formula, symmetry, case, method, remark, result
Pt3Zn, -, "(111)-oriented slab, t ≈ 9 Å, outermost Zn atoms replaced with Li", DFT-PBEsol, -, nearest-neighbor distance averaged over all atoms 2.687 Å; z_max − z_min of the atomic positions 7.005 Å; distance from a substituent to the closest unsubstituted atom of the slab 2.745 Å
h-gallium telluride, -, "isolated sheet, 2L", rev-vdW-DF2, -, nearest-neighbor distance averaged over all atoms 2.571 Å; z_max − z_min of the atomic positions 13.46 Å; average interlayer spacing 8.446 Å
SrPbF4, No. 166, "(11-20) face, t_film = 6.3 Å", DFT-PBE, -, nearest-neighbor distance averaged over all atoms 2.471 Å; separation of the film's two opposite outermost atomic planes 4.021 Å; shortest interatomic distance d_min 2.431 Å
AlCu, No. 166, "(10-10) face, t_film = 6.4 Å", DFT-PBE, -, nearest-neighbor distance averaged over all atoms 2.508 Å; separation of the film's two opposite outermost atomic planes 5.019 Å; shortest interatomic distance d_min 2.481 Å
SnSSe, No. 8, "isolated sheet, 2L", r²SCAN+D3(BJ), -, nearest-neighbor distance averaged over all atoms 2.615 Å; z_max − z_min of the atomic positions 9.397 Å; average interlayer spacing 6.157 Å
In4P2AsSb, No. 8, "(010) face, t_film = 4.3 Å", DFT-PBEsol, -, nearest-neighbor distance averaged over all atoms 2.545 Å; separation of the film's two opposite outermost atomic planes 3.351 Å; shortest interatomic distance d_min 2.488 Å
SnSb (tin antimonide), No. 53, "(100) face, t_film = 9.0 Å", DFT-PBEsol, -, nearest-neighbor distance averaged over all atoms 2.988 Å; separation of the film's two opposite outermost atomic planes 5.943 Å; shortest interatomic distance d_min 2.981 Å
MgZnSe2, No. 186, "(10-10) face, t_film = 10.8 Å", DFT-PBE, -, nearest-neighbor distance averaged over all atoms 2.459 Å; separation of the film's two opposite outermost atomic planes 10.28 Å; shortest interatomic distance d_min 2.315 Å
AuCu3-type YSn3, -, "(111) face, t_film = 8.0 Å", DFT-r2SCAN, -, nearest-neighbor distance averaged over all atoms 3.173 Å; separation of the film's two opposite outermost atomic planes 5.653 Å; shortest interatomic distance d_min 3.134 Å
beta-Sn, I41/amd, "(001) surface, 6.3 Å film", DFT-r2SCAN, -, nearest-neighbor distance averaged over all atoms 2.938 Å; separation of the film's two opposite outermost atomic planes 3.792 Å; shortest interatomic distance d_min 2.938 Å
Sr2Ca2SiGe, No. 31, "(100) face, t_film = 7.4 Å", DFT-PBEsol, -, nearest-neighbor distance averaged over all atoms 2.953 Å; separation of the film's two opposite outermost atomic planes 5.922 Å; shortest interatomic distance d_min 2.847 Å
IrNiSi2, No. 26, "(010) face, t_film = 6.0 Å", DFT-PBE, -, nearest-neighbor distance averaged over all atoms 2.300 Å; separation of the film's two opposite outermost atomic planes 4.865 Å; shortest interatomic distance d_min 2.300 Å
CoTi, No. 221, "(110) face, t_film = 6.2 Å", DFT-PBEsol, doubtful, nearest-neighbor distance averaged over all atoms 2.461 Å; separation of the film's two opposite outermost atomic planes 4.282 Å; shortest interatomic distance d_min 2.374 Å
CaCdGeP2, P63mc, "(11-20) surface, 7.9 Å film", DFT-PBEsol, -, nearest-neighbor distance averaged over all atoms 2.485 Å; separation of the film's two opposite outermost atomic planes 6.557 Å; shortest interatomic distance d_min 2.322 Å
Ta2RuCo, No. 123, "(110) face, t_film = 4.3 Å", DFT-PBEsol, -, nearest-neighbor distance averaged over all atoms 2.466 Å; separation of the film's two opposite outermost atomic planes 2.127 Å; shortest interatomic distance d_min 2.426 Å
InGaAl2N4, No. 156, "(11-20) face, t_film = 4.9 Å", DFT-PBE, -, nearest-neighbor distance averaged over all atoms 1.886 Å; separation of the film's two opposite outermost atomic planes 3.680 Å; shortest interatomic distance d_min 1.808 Å